Within GGA-PBEsol, ordered Ga$_{0.2}$Al$_{0.8}$P (Imm2) (remark: without LO-TO splitting) is found to have a maximum zone-center phonon frequency (no LO-TO splitting) of 447 cm-1. Within PET-OMat-S (machine-learned potential), Ta4VC5 (Immm) (remark: without LO-TO splitting) is found to have a maximum zone-center phonon frequency (no LO-TO splitting) of 675 cm-1. MgNiTe$_4$ (P2$_1$/c) was studied in PET-OMat-S (machine-learned potential) (remark: without LO-TO splitting), where its maximum zone-center phonon frequency (no LO-TO splitting) equals 239 cm-1. ordered Sc$_{0.5}$In$_{0.5}$N (C2/m) was studied in MACE-MPA-0 (machine-learned potential) (remark: without LO-TO splitting), where its maximum zone-center phonon frequency (no LO-TO splitting) equals 541 cm-1. SnPtS$_4$ (P2/m) was studied in PBE+D3(BJ) (remark: without LO-TO splitting), where its maximum zone-center phonon frequency (no LO-TO splitting) equals 332 cm-1. ordered TaW$_{0.5}$Mo$_{0.5}$ (Immm) was studied in GGA-PBEsol (remark: without LO-TO splitting), where its maximum zone-center phonon frequency (no LO-TO splitting) equals 231 cm-1. ordered InSe$_{0.5}$S$_{0.5}$ (P6$_3$mc) was studied in PET-OMat-S+D3(BJ) (machine-learned potential) (remark: without LO-TO splitting), where its maximum zone-center phonon frequency (no LO-TO splitting) equals 269 cm-1. Within MACE-MPA-0 (machine-learned potential), CuSn$_4$ (Ccce) (remark: without LO-TO splitting) is found to have a maximum zone-center phonon frequency (no LO-TO splitting) of 136 cm-1. CsRbO2 (Imm2) was studied in GGA-PBE (remark: without LO-TO splitting), where its maximum zone-center phonon frequency (no LO-TO splitting) equals 771 cm-1. Within GGA-PBE, ordered In$_{0.5}$Ga$_{0.5}$Sb (P3m1) (remark: without LO-TO splitting) is found to have a maximum zone-center phonon frequency (no LO-TO splitting) of 193 cm-1. Within GGA-PBE, Cd$_2$Zn$_3$Se$_2$Te$_3$ (R3m) (remark: without LO-TO splitting) is found to have a maximum zone-center phonon frequency (no LO-TO splitting) of 217 cm-1. IrPtSi$_2$ (Pmc2$_1$) was studied in GGA-PBE (remark: without LO-TO splitting), where its maximum zone-center phonon frequency (no LO-TO splitting) equals 435 cm-1.